First-principles data

Task: estimate the LAK on r²SCAN geometries result for a Zn atom (neighbours O at 1.92, 1.94, 1.95 and 2.08 Å; nearest metal Zn at 2.80 Å; 2.45 Å from the defect) at interstitial H (charge 0; as H on metal; nearest metals Zn at 1.9 Å, Zn at 2.5 Å, Ga at 2.5 Å, Zn at 2.7 Å and Ga at 3.0 Å) in a-InGaZnO (In:Ga:Zn = 1:3:2) (remark: a learned potential made the glass; the structure isn't a minimum in HSE06; this form is never the stable one in HSE06).
Answer: integrated s spin density within the atom's PAW sphere -0.003 electrons, p-electron spin moment of the atom within its PAW sphere -0.003 electrons and spin-up minus spin-down d occupation in the atom's PAW sphere 0.003 electrons

Task: estimate the LAK on r²SCAN geometries result for an In atom (neighbours O at 2.11, 2.12 and 2.19 Å; H at 1.98 Å; nearest metal Zn at 2.99 Å; 1.94 Å from the defect) with the most spin in its sphere at an O vacancy holding one H (charge 0; as H on metal; the missing O was bonded to 2 In and 1 Zn; nearest metals In at 1.9 Å, In at 2.2 Å, Zn at 2.4 Å, Ga at 3.4 Å and Ga at 3.6 Å) in amorphous InGaZnO4 (remark: a learned potential made the glass; it may ionize in a larger cell; this form is never the stable one in HSE06).
Answer: integrated s spin density within the atom's PAW sphere 0.166 electrons, p-electron spin moment of the atom within its PAW sphere 0.062 electrons and spin-up minus spin-down d occupation in the atom's PAW sphere -0.003 electrons

Task: estimate the HSE06 on r²SCAN geometries result for an O atom (neighbours Ga at 1.88 Å (which has 4 O), Ga at 1.94 Å (4 O), Ga at 2.15 Å (5 O); 2.92 Å from the defect) at an O vacancy (charge +1; the missing O was bonded to 3 In and 1 Ga; nearest metals Ga at 1.9 Å, In at 2.3 Å, In at 2.6 Å, In at 2.6 Å and Ga at 3.2 Å) in a-InGaZnO (In:Ga:Zn = 1:4:1) (remark: a learned potential made the glass; this form is never the stable one in HSE06).
Answer: integrated s spin density within the atom's PAW sphere 0.007 electrons and p-electron spin moment of the atom within its PAW sphere 0.047 electrons

Task: estimate the LAK on r²SCAN geometries result for a Ga atom (neighbours O at 1.85, 1.88 and 1.89 Å; nearest metal Zn at 2.91 Å; 1.8 Å from the defect) with the most spin in its sphere at an O vacancy (charge +1; the missing O was bonded to 2 Ga and 2 Zn; nearest metals Ga at 1.8 Å, Zn at 2.0 Å, Zn at 2.2 Å, Ga at 2.3 Å and Ga at 3.2 Å) in amorphous ternary oxide containing gallium and zinc in a mole ratio of 5 to 1 (remark: a learned potential made the glass; this form is never the stable one in HSE06).
Answer: integrated s spin density within the atom's PAW sphere 0.133 electrons, p-electron spin moment of the atom within its PAW sphere 0.100 electrons and spin-up minus spin-down d occupation in the atom's PAW sphere 0.004 electrons

Task: estimate the DFT (r2SCAN) result for an O atom (neighbours Ga at 1.86 Å (which has 3 O), Zn at 2.08 Å (4 O), In at 2.20 Å (5 O), In at 2.39 Å (6 O); 2.21 Å from the defect) at an O vacancy (charge +1; the missing O was bonded to 2 Ga and 1 Zn; nearest metals Ga at 1.8 Å, Ga at 1.9 Å, Zn at 2.1 Å, Ga at 3.2 Å and In at 3.5 Å) in a-InGaZnO (In:Ga:Zn = 10:1:1) (remark: a learned potential made the glass; it may ionize in a larger cell; this form is never the stable one in HSE06).
Answer: integrated s spin density within the atom's PAW sphere 0.007 electrons and p-electron spin moment of the atom within its PAW sphere 0.039 electrons

Q: What does LAK on r²SCAN geometries give for an O atom (neighbours Ga at 1.87 Å (which has 4 O), Ga at 1.98 Å (3 O), Ga at 2.04 Å (5 O), In at 2.40 Å (6 O); 2.9 Å from the defect) at an O vacancy (charge +1; the missing O was bonded to 3 Ga; nearest metals Ga at 1.8 Å, Ga at 2.3 Å, Ga at 2.7 Å, Ga at 2.9 Å and Ga at 3.0 Å) in amorphous ternary oxide containing indium and gallium in a mole ratio of 1 to 2 (remark: a learned potential made the glass; it may ionize in a larger cell; this form is never the stable one in HSE06)?
A: The integrated s spin density within the atom's PAW sphere is 0.010 electrons and the p-electron spin moment of the atom within its PAW sphere is 0.042 electrons.

Q: What does DFT (r2SCAN) give for an H atom (neighbours Zn at 1.80 Å (which has 3 O), Zn at 1.83 Å (4 O); nearest O at 2.32 and 2.42 Å) with the most spin in its sphere at interstitial H (charge 0; as H on metal; nearest metals Zn at 1.8 Å, Zn at 1.8 Å, Ga at 2.5 Å, Zn at 2.9 Å and Zn at 3.0 Å) in amorphous In-Ga-Zn oxide (In:Ga:Zn = 1:1:2) (remark: a learned potential made the glass; the structure isn't a minimum in HSE06; this form is never the stable one in HSE06)?
A: The integrated s spin density within the atom's PAW sphere is 0.200 electrons.

Task: estimate the LAK on r²SCAN geometries result for a Zn atom (neighbours O at 1.87, 1.93 and 1.94 Å; nearest metal Ga at 2.79 Å; 1.6 Å from the defect) at an O vacancy (charge +1; the missing O was bonded to 1 Ga and 2 Zn; nearest metals Zn at 1.6 Å, Ga at 1.8 Å, Zn at 2.4 Å, Ga at 3.2 Å and Zn at 3.4 Å) in amorphous ternary oxide containing gallium and zinc in a mole ratio of 1 to 2 (remark: a learned potential made the glass; this form is never the stable one in HSE06).
Answer: integrated s spin density within the atom's PAW sphere 0.022 electrons, p-electron spin moment of the atom within its PAW sphere 0.046 electrons and spin-up minus spin-down d occupation in the atom's PAW sphere 0.018 electrons

Task: estimate the DFT (r2SCAN) result for an In atom (neighbours O at 2.04, 2.11, 2.16, 2.16 and 2.18 Å; nearest metal Ga at 3.09 Å; 2.27 Å from the defect) at an O vacancy (charge +1; the missing O was bonded to 2 In and 2 Ga; nearest metals In at 1.8 Å, Ga at 2.0 Å, In at 2.3 Å, Ga at 2.8 Å and Ga at 3.4 Å) in amorphous ternary oxide containing indium and gallium in a mole ratio of 2 to 1 (remark: a learned potential made the glass; it may ionize in a larger cell; this form is never the stable one in HSE06).
Answer: integrated s spin density within the atom's PAW sphere 0.013 electrons, p-electron spin moment of the atom within its PAW sphere 0.013 electrons and spin-up minus spin-down d occupation in the atom's PAW sphere 0.006 electrons

Task: estimate the DFT (r2SCAN) result for an H atom (neighbours Ga at 1.60 Å (which has 3 O), Ga at 2.00 Å (3 O); nearest O at 2.62 and 2.83 Å) at an O vacancy holding one H (charge 0; as H on metal; the missing O was bonded to 3 Ga; nearest metals Ga at 1.6 Å, Ga at 2.1 Å, Ga at 2.1 Å, Zn at 3.4 Å and Ga at 3.5 Å) in amorphous ternary oxide containing gallium and zinc in a mole ratio of 2 to 1 (remark: a learned potential made the glass; this form is never the stable one in HSE06).
Answer: integrated s spin density within the atom's PAW sphere 0.019 electrons

Task: estimate the LAK on r²SCAN geometries result for a Ga atom (neighbours O at 1.80, 1.85 and 1.88 Å; nearest metal Ga at 2.73 Å; 1.9 Å from the defect) at an O vacancy (charge +1; the missing O was bonded to 2 In and 2 Ga; nearest metals Ga at 1.8 Å, Ga at 1.9 Å, In at 2.2 Å, In at 2.4 Å and Ga at 3.5 Å) in amorphous In-Ga-Zn oxide (In:Ga:Zn = 3:2:1) (remark: a learned potential made the glass; this form is never the stable one in HSE06).
Answer: integrated s spin density within the atom's PAW sphere 0.025 electrons, p-electron spin moment of the atom within its PAW sphere 0.061 electrons and spin-up minus spin-down d occupation in the atom's PAW sphere 0.023 electrons

Task: estimate the DFT (r2SCAN) result for a Ga atom (neighbours O at 1.82, 1.83, 1.86 and 1.89 Å; nearest metal Ga at 2.96 Å; 2.49 Å from the defect) at interstitial H (charge 0; as H on metal; nearest metals Ga at 1.8 Å, Ga at 2.5 Å, Ga at 2.5 Å, Ga at 2.8 Å and Ga at 3.0 Å) in amorphous-phase Ga2O3 (remark: a learned potential made the glass; this form is never the stable one in HSE06).
Answer: integrated s spin density within the atom's PAW sphere -0.004 electrons, p-electron spin moment of the atom within its PAW sphere -0.006 electrons and spin-up minus spin-down d occupation in the atom's PAW sphere 0.000 electrons

Q: What does HSE06 on r²SCAN geometries give for a Zn atom (neighbours O at 1.97, 2.02, 2.03 and 2.03 Å; nearest metal Zn at 2.69 Å; 5.11 Å from the defect) at an O vacancy (charge +1; the missing O was bonded to 1 In and 3 Zn; nearest metals Zn at 1.9 Å, Zn at 2.0 Å, Zn at 2.1 Å, In at 2.2 Å and Zn at 3.1 Å) in amorphous ternary oxide containing indium and zinc in a mole ratio of 1 to 3 (remark: a learned potential made the glass; it may ionize in a larger cell; this form is never the stable one in HSE06)?
A: The integrated s spin density within the atom's PAW sphere is 0.002 electrons, the p-electron spin moment of the atom within its PAW sphere is 0.002 electrons and the spin-up minus spin-down d occupation in the atom's PAW sphere is 0.001 electrons.

Task: estimate the DFT (r2SCAN) result for an In atom (neighbours O at 2.07, 2.10, 2.20, 2.22 and 2.23 Å; H at 2.11 Å; nearest metal Zn at 2.96 Å; 2.07 Å from the defect) at an O vacancy holding two H (charge +1; as two H on metals; the missing O was bonded to 3 In; nearest metals In at 2.1 Å, In at 2.1 Å, In at 2.2 Å, Zn at 3.3 Å and Zn at 3.4 Å) in amorphous In-Zn oxide (In:Zn = 5:1) (remark: a learned potential made the glass; the structure isn't a minimum in HSE06; this form is never the stable one in HSE06).
Answer: integrated s spin density within the atom's PAW sphere -0.001 electrons, p-electron spin moment of the atom within its PAW sphere -0.002 electrons and spin-up minus spin-down d occupation in the atom's PAW sphere 0.001 electrons

Task: estimate the LAK on r²SCAN geometries result for an In atom (neighbours O at 2.07, 2.07, 2.16, 2.19 and 2.37 Å; nearest metal In at 3.31 Å; 2.62 Å from the defect) at an O vacancy (charge +1; the missing O was bonded to 4 In; nearest metals In at 2.1 Å, In at 2.2 Å, In at 2.6 Å, In at 2.6 Å and In at 3.7 Å) in a-InGaZnO (In:Ga:Zn = 3:1:1) (remark: a learned potential made the glass; it may ionize in a larger cell; this form is never the stable one in HSE06).
Answer: integrated s spin density within the atom's PAW sphere 0.004 electrons, p-electron spin moment of the atom within its PAW sphere -0.001 electrons and spin-up minus spin-down d occupation in the atom's PAW sphere 0.001 electrons

Task: estimate the DFT (r2SCAN) result for an O atom (neighbours Zn at 2.01 Å (which has 4 O), In at 2.17 Å (6 O), In at 2.18 Å (5 O), In at 2.32 Å (6 O); 2.54 Å from the defect) at interstitial H (charge 0; as H on metal; nearest metals Zn at 1.7 Å, In at 2.3 Å, Zn at 2.4 Å, Zn at 2.6 Å and In at 3.2 Å) in amorphous ternary oxide containing indium and zinc in a mole ratio of 2 to 1 (remark: a learned potential made the glass; the structure isn't a minimum in HSE06; this form is never the stable one in HSE06).
Answer: integrated s spin density within the atom's PAW sphere 0.004 electrons and p-electron spin moment of the atom within its PAW sphere 0.119 electrons

Task: estimate the HSE06 on r²SCAN geometries result for a Ga atom (neighbours O at 1.94, 1.94, 2.00 and 2.09 Å; nearest metal Zn at 2.90 Å; 1.97 Å from the defect) with the most spin in its sphere at an O vacancy holding two H (charge +1; as H2; the missing O was bonded to 1 In, 1 Ga and 1 Zn; nearest metals Ga at 2.0 Å, Zn at 2.0 Å, In at 2.9 Å, Ga at 3.1 Å and Ga at 3.2 Å) in a-InGaZnO (In:Ga:Zn = 1:2:1) (remark: a learned potential made the glass; this form is never the stable one in HSE06).
Answer: integrated s spin density within the atom's PAW sphere 0.111 electrons, p-electron spin moment of the atom within its PAW sphere 0.110 electrons and spin-up minus spin-down d occupation in the atom's PAW sphere 0.009 electrons

Q: What does LAK on r²SCAN geometries give for a Zn atom (neighbours O at 1.93, 1.95, 1.95 and 2.29 Å; H at 1.75 Å; nearest metal Ga at 2.88 Å; 1.75 Å from the defect) at interstitial H (charge 0; as H on metal; nearest metals Zn at 1.8 Å, Ga at 2.2 Å, In at 2.5 Å, Ga at 3.2 Å and Ga at 3.4 Å) in a-InGaZnO (In:Ga:Zn = 2:3:1) (remark: a learned potential made the glass; the structure isn't a minimum in HSE06; this form is never the stable one in HSE06)?
A: The integrated s spin density within the atom's PAW sphere is -0.009 electrons, the p-electron spin moment of the atom within its PAW sphere is -0.001 electrons and the spin-up minus spin-down d occupation in the atom's PAW sphere is 0.050 electrons.

Task: estimate the HSE06 on r²SCAN geometries result for a Zn atom (neighbours O at 1.94, 1.95, 1.96 and 2.21 Å; H at 1.78 Å; nearest metal Zn at 2.96 Å; 1.78 Å from the defect) at interstitial H (charge 0; as H on metal; nearest metals Zn at 1.8 Å, Zn at 1.8 Å, In at 2.1 Å, Zn at 2.9 Å and In at 3.5 Å) in a-InGaZnO (In:Ga:Zn = 5:1:6) (remark: a learned potential made the glass; the structure isn't a minimum in HSE06; this form is never the stable one in HSE06).
Answer: integrated s spin density within the atom's PAW sphere -0.007 electrons, p-electron spin moment of the atom within its PAW sphere 0.004 electrons and spin-up minus spin-down d occupation in the atom's PAW sphere 0.042 electrons

Task: estimate the HSE06 on r²SCAN geometries result for an O atom (neighbours Ga at 1.81 Å (which has 3 O), In at 2.12 Å (6 O), Ga at 2.12 Å (5 O); 5.46 Å from the defect) at an O vacancy holding one H (charge 0; as H on metal; the missing O was bonded to 1 In and 3 Zn; nearest metals Zn at 1.9 Å, Zn at 2.2 Å, In at 2.2 Å, Zn at 2.4 Å and Zn at 3.2 Å) in a-InGaZnO (In:Ga:Zn = 2:1:3) (remark: a learned potential made the glass; it may ionize in a larger cell; this form is never the stable one in HSE06).
Answer: integrated s spin density within the atom's PAW sphere 0.005 electrons and p-electron spin moment of the atom within its PAW sphere 0.061 electrons

Q: What does DFT (r2SCAN) give for an In atom (neighbours O at 2.05, 2.09, 2.12 and 2.17 Å; nearest metal Ga at 3.00 Å; 2.14 Å from the defect) with the most spin in its sphere at an O vacancy (charge +1; the missing O was bonded to 3 In and 1 Ga; nearest metals Ga at 2.1 Å, In at 2.1 Å, In at 2.3 Å, In at 2.5 Å and Ga at 3.3 Å) in amorphous ternary oxide containing indium and gallium in a mole ratio of 1 to 1 (remark: a learned potential made the glass; this form is never the stable one in HSE06)?
A: The integrated s spin density within the atom's PAW sphere is 0.073 electrons, the p-electron spin moment of the atom within its PAW sphere is 0.068 electrons and the spin-up minus spin-down d occupation in the atom's PAW sphere is 0.008 electrons.

Task: estimate the LAK on r²SCAN geometries result for an O atom (neighbours Zn at 1.96 Å (which has 3 O), Zn at 2.00 Å (3 O), Zn at 2.08 Å (4 O), In at 2.46 Å (6 O), In at 2.63 Å (6 O); 2.84 Å from the defect) with the most spin in its sphere at an O vacancy (charge +1; the missing O was bonded to 4 Zn; nearest metals Zn at 1.8 Å, Zn at 1.9 Å, Zn at 2.0 Å, Zn at 2.5 Å and Zn at 3.2 Å) in amorphous ternary oxide containing indium and zinc in a mole ratio of 1 to 5 (remark: a learned potential made the glass; this form is never the stable one in HSE06).
Answer: integrated s spin density within the atom's PAW sphere 0.007 electrons and p-electron spin moment of the atom within its PAW sphere 0.094 electrons

Q: What does DFT (r2SCAN) give for a Zn atom (neighbours O at 1.93, 1.98, 2.07 and 2.09 Å; H at 1.83 Å; nearest metal Ga at 2.84 Å; 1.83 Å from the defect) at interstitial H (charge 0; as H on metal; nearest metals Zn at 1.8 Å, Zn at 1.8 Å, Ga at 2.9 Å, Ga at 2.9 Å and Zn at 3.2 Å) in amorphous In-Ga-Zn oxide (In:Ga:Zn = 1:3:6) (remark: a learned potential made the glass; the structure isn't a minimum in HSE06; this form is never the stable one in HSE06)?
A: The integrated s spin density within the atom's PAW sphere is -0.010 electrons, the p-electron spin moment of the atom within its PAW sphere is -0.001 electrons and the spin-up minus spin-down d occupation in the atom's PAW sphere is 0.046 electrons.

Task: estimate the LAK on r²SCAN geometries result for an O atom (neighbours Zn at 1.98 Å (which has 5 O), In at 2.07 Å (6 O), In at 2.08 Å (4 O); 2.6 Å from the defect) at an O vacancy holding one H (charge 0; as H on metal; the missing O was bonded to 3 In and 1 Zn; nearest metals Ga at 1.7 Å, In at 1.8 Å, In at 2.3 Å, Zn at 2.9 Å and In at 3.6 Å) in a-InGaZnO (In:Ga:Zn = 2:1:1) (remark: a learned potential made the glass; this form is never the stable one in HSE06).
Answer: integrated s spin density within the atom's PAW sphere 0.006 electrons and p-electron spin moment of the atom within its PAW sphere 0.063 electrons

Q: What does HSE06 on r²SCAN geometries give for a Ga atom (neighbours O at 1.83, 1.83, 1.88 and 1.98 Å; nearest metal Ga at 2.81 Å; 2.06 Å from the defect) at an O vacancy (charge +1; the missing O was bonded to 1 In and 2 Ga; nearest metals Ga at 2.1 Å, In at 2.1 Å, Ga at 2.6 Å, Ga at 2.9 Å and Ga at 3.4 Å) in amorphous ternary oxide containing indium and gallium in a mole ratio of 1 to 5 (remark: a learned potential made the glass; it may ionize in a larger cell; this form is never the stable one in HSE06)?
A: The integrated s spin density within the atom's PAW sphere is 0.021 electrons, the p-electron spin moment of the atom within its PAW sphere is 0.013 electrons and the spin-up minus spin-down d occupation in the atom's PAW sphere is 0.006 electrons.

Task: estimate the LAK on r²SCAN geometries result for an O atom (neighbours In at 2.15 Å (which has 5 O), In at 2.18 Å (5 O), Zn at 2.21 Å (5 O), In at 2.32 Å (5 O), In at 2.58 Å (6 O); 2.78 Å from the defect) at an O vacancy (charge +1; the missing O was bonded to 2 In and 2 Zn; nearest metals Zn at 1.7 Å, In at 2.1 Å, In at 2.2 Å, Zn at 2.9 Å and Zn at 3.4 Å) in a-InGaZnO (In:Ga:Zn = 5:1:3) (remark: a learned potential made the glass; the structure isn't a minimum in HSE06; it may ionize in a larger cell; this form is never the stable one in HSE06).
Answer: integrated s spin density within the atom's PAW sphere 0.005 electrons and p-electron spin moment of the atom within its PAW sphere 0.052 electrons

Q: What does HSE06 on r²SCAN geometries give for a Zn atom (neighbours O at 1.97, 1.98, 2.01 and 2.04 Å; H at 1.82 Å; nearest metal Zn at 2.82 Å; 1.82 Å from the defect) at interstitial H (charge 0; as H on metal; nearest metals Zn at 1.8 Å, Zn at 1.8 Å, Zn at 2.7 Å, Zn at 2.9 Å and Zn at 2.9 Å) in amorphous ternary oxide containing gallium and zinc in a mole ratio of 1 to 5 (remark: a learned potential made the glass; this form is never the stable one in HSE06)?
A: The integrated s spin density within the atom's PAW sphere is -0.011 electrons, the p-electron spin moment of the atom within its PAW sphere is -0.001 electrons and the spin-up minus spin-down d occupation in the atom's PAW sphere is 0.065 electrons.

Task: estimate the DFT (r2SCAN) result for an O atom (neighbours Zn at 2.00 Å (which has 4 O), Zn at 2.05 Å (4 O), In at 2.14 Å (5 O), In at 2.29 Å (4 O); 2.5 Å from the defect) at an O vacancy (charge +1; the missing O was bonded to 3 In and 1 Ga; nearest metals In at 2.0 Å, In at 2.2 Å, In at 2.3 Å, Ga at 2.9 Å and Zn at 3.2 Å) in a-InGaZnO (In:Ga:Zn = 3:1:2) (remark: a learned potential made the glass; this form is never the stable one in HSE06).
Answer: integrated s spin density within the atom's PAW sphere 0.009 electrons and p-electron spin moment of the atom within its PAW sphere 0.089 electrons

Task: estimate the LAK on r²SCAN geometries result for an O atom (neighbours Ga at 1.84 Å (which has 3 O), In at 2.12 Å (4 O), In at 2.24 Å (6 O); 3.06 Å from the defect) at an O vacancy (charge +1; the missing O was bonded to 2 In, 1 Ga and 1 Zn; nearest metals Ga at 1.8 Å, Zn at 1.9 Å, In at 2.7 Å, In at 2.8 Å and Zn at 3.3 Å) in a-InGaZnO (In:Ga:Zn = 2:1:2) (remark: a learned potential made the glass; this form is never the stable one in HSE06).
Answer: integrated s spin density within the atom's PAW sphere 0.005 electrons and p-electron spin moment of the atom within its PAW sphere 0.057 electrons

Q: What does DFT (r2SCAN) give for a Zn atom (neighbours O at 1.89, 1.92, 2.03 and 2.13 Å; H at 1.80 Å; nearest metal Zn at 2.94 Å; 1.8 Å from the defect) at interstitial H (charge 0; as H on metal; nearest metals Zn at 1.8 Å, In at 2.0 Å, Zn at 3.1 Å, In at 3.1 Å and Zn at 3.1 Å) in a-InGaZnO (In:Ga:Zn = 4:2:3) (remark: a learned potential made the glass; the structure isn't a minimum in HSE06; this form is never the stable one in HSE06)?
A: The integrated s spin density within the atom's PAW sphere is -0.012 electrons, the p-electron spin moment of the atom within its PAW sphere is -0.010 electrons and the spin-up minus spin-down d occupation in the atom's PAW sphere is 0.095 electrons.